Simulation summary

bare Cu(100), surface Cu atom (bonded to 8 Cu, and to F of the adsorbate; 0.1 Å above the adsorbate-free surface's top heavy atom; one of 4 alike) beside reacted XeF2 (split into Xe (on Cu) and 2 × F (on Cu)), coverage 0.99 per nm²
functional: r2SCAN on r2SCAN+rVV10 geometries
remark: other products may be lower
ground-state partial charge on Cu from Bader analysis: 0.25 e
final-state Bader charge of Cu, including the core-hole charge: 0.73 e